| formula | symmetry | method | result |
|---|---|---|---|
| CaNaCs2F6 | Fm-3m, #225 | r2SCAN | average Bader volume of Cs 33.0 Å^3; average Bader volume of Na 7.8 Å^3; average Bader volume of Ca 11.3 Å^3; average Bader volume of F 16.5 Å^3 |
| Rh5MoSc2B2 | P4/mbm, #127 | r2SCAN | average Bader volume of Sc 10.0 Å^3; average Bader volume of Mo 14.8 Å^3; average Bader volume of Rh 17.2 Å^3; average Bader volume of B 7.4 Å^3 |
| Y6Si2AsTe3 | C2/m, #12 | r²SCAN+rVV10 | average Bader volume of Y 16.4 Å^3; average Bader volume of Si 35.3 Å^3; average Bader volume of As 34.5 Å^3; average Bader volume of Te 40.3 Å^3 |
| ordered SrAuSb0.5As0.5 | P-6m2, #187 | r²SCAN+rVV10 | average Bader volume of Sr 19.1 Å^3; average Bader volume of Au 28.8 Å^3; average Bader volume of Sb 31.9 Å^3; average Bader volume of As 28.6 Å^3 |
| V3As2O9 | P4bm, #100 | r²SCAN+U+rVV10 | average Bader volume of V 7.5 Å^3; average Bader volume of As 15.0 Å^3; average Bader volume of O 13.2 Å^3 |
| GaPdYLa | Amm2, #38 | r2SCAN | average Bader volume of La 24.7 Å^3; average Bader volume of Y 18.5 Å^3; average Bader volume of Pd 29.9 Å^3; average Bader volume of Ga 27.5 Å^3 |
| Cu4NiYb | F-43m, #216 | r2SCAN | average Bader volume of Yb 14.0 Å^3; average Bader volume of Ni 15.4 Å^3; average Bader volume of Cu 13.2 Å^3 |
| In4Rh4La3 | Immm, #71 | r2SCAN | average Bader volume of La 22.1 Å^3; average Bader volume of Rh 24.4 Å^3; average Bader volume of In 21.1 Å^3 |
| PtMgF6 | C2/m, #12 | r²SCAN+rVV10 | average Bader volume of Mg 4.6 Å^3; average Bader volume of Pt 12.1 Å^3; average Bader volume of F 13.5 Å^3 |
| Ca2TeO5 | C2/c, #15 | r2SCAN | average Bader volume of Ca 12.3 Å^3; average Bader volume of Te 8.6 Å^3; average Bader volume of O 13.8 Å^3 |
| Pt2AcSi2 | P4/nmm, #129 | r2SCAN | average Bader volume of Ac 22.4 Å^3; average Bader volume of Pt 23.3 Å^3; average Bader volume of Si 13.5 Å^3 |
| LaCo3P2 | Pmmn | r2SCAN | average Bader volume of La 18.5 Å^3; average Bader volume of Co 11.5 Å^3; average Bader volume of P 15.6 Å^3 |
| La6Co2Ru | C2/m | r2SCAN | average Bader volume of La 30.0 Å^3; average Bader volume of Co 26.0 Å^3; average Bader volume of Ru 29.8 Å^3 |
| Ga5Cu2La | Immm, #71 | r2SCAN | average Bader volume of La 22.7 Å^3; average Bader volume of Cu 15.1 Å^3; average Bader volume of Ga 17.4 Å^3 |
| ZnPb2O2Br2 | C2/m, #12 | r²SCAN+rVV10 | average Bader volume of Pb 23.3 Å^3; average Bader volume of Zn 11.1 Å^3; average Bader volume of O 13.4 Å^3; average Bader volume of Br 32.0 Å^3 |
| Cu3Ni4Ge | Pmma, #51 | r2SCAN | average Bader volume of Ni 11.0 Å^3; average Bader volume of Cu 10.7 Å^3; average Bader volume of Ge 12.7 Å^3 |
| RuMoY | Imma, #74 | r2SCAN | average Bader volume of Y 14.7 Å^3; average Bader volume of Mo 19.2 Å^3; average Bader volume of Ru 22.1 Å^3 |
| PuOF | P4/nmm, #129 | r²SCAN+U | average Bader volume of Pu 18.2 Å^3; average Bader volume of O 13.6 Å^3; average Bader volume of F 13.7 Å^3 |
| Ag5Br7 | P-1 | r²SCAN+rVV10 | average Bader volume of Ag 19.0 Å^3; average Bader volume of Br 29.5 Å^3 |
| Zn2NpO10P2 | C2/m, #12 | r²SCAN+U | average Bader volume of Zn 9.2 Å^3; average Bader volume of Np 14.5 Å^3; average Bader volume of P 2.8 Å^3; average Bader volume of O 15.2 Å^3 |
| PuRh2Li3S6 | C2/m, #12 | r2SCAN | average Bader volume of Li 3.7 Å^3; average Bader volume of Rh 14.1 Å^3; average Bader volume of Pu 18.9 Å^3; average Bader volume of S 24.5 Å^3 |
| Al2PtPd | Fm-3m, #225 | r2SCAN | average Bader volume of Pd 19.8 Å^3; average Bader volume of Pt 26.1 Å^3; average Bader volume of Al 5.6 Å^3 |
| ZnPt5Sc2 | Pbam, #55 | r2SCAN | average Bader volume of Sc 9.2 Å^3; average Bader volume of Pt 19.1 Å^3; average Bader volume of Zn 11.4 Å^3 |
| ZnCo5Sc6 | Immm, #71 | r2SCAN | average Bader volume of Sc 11.1 Å^3; average Bader volume of Co 21.2 Å^3; average Bader volume of Zn 21.9 Å^3 |
| Ni4Cu3Ga2 | P-3m1 | r2SCAN | average Bader volume of Ni 11.5 Å^3; average Bader volume of Cu 11.0 Å^3; average Bader volume of Ga 11.5 Å^3 |
| Ni2Pt6Ga | P42/mnm | r2SCAN | average Bader volume of Ni 10.0 Å^3; average Bader volume of Pt 16.3 Å^3; average Bader volume of Ga 9.6 Å^3 |
| TiZnFr2S4 | Fddd, #70 | r²SCAN+rVV10 | average Bader volume of Fr 43.1 Å^3; average Bader volume of Zn 13.2 Å^3; average Bader volume of Ti 9.9 Å^3; average Bader volume of S 35.4 Å^3 |
| La4Ag2C | C2/m | r2SCAN | average Bader volume of La 27.6 Å^3; average Bader volume of Ag 33.1 Å^3; average Bader volume of C 18.6 Å^3 |
| CuCeSrSe2S | Cmcm, #63 | r²SCAN+rVV10 | average Bader volume of Sr 19.3 Å^3; average Bader volume of Ce 19.9 Å^3; average Bader volume of Cu 14.5 Å^3; average Bader volume of Se 32.7 Å^3; average Bader volume of S 27.0 Å^3 |
| Zr4SnC2Bi | P-6m2, #187 | r2SCAN | average Bader volume of Zr 14.3 Å^3; average Bader volume of Sn 29.6 Å^3; average Bader volume of C 15.3 Å^3; average Bader volume of Bi 30.1 Å^3 |
| CuPtY2 | Pmn2_1, #31 | r2SCAN | average Bader volume of Y 16.4 Å^3; average Bader volume of Pt 31.8 Å^3; average Bader volume of Cu 22.7 Å^3 |
| AlCu3Ni6 | P2_1/m, #11 | r2SCAN | average Bader volume of Ni 12.0 Å^3; average Bader volume of Cu 10.9 Å^3; average Bader volume of Al 5.0 Å^3 |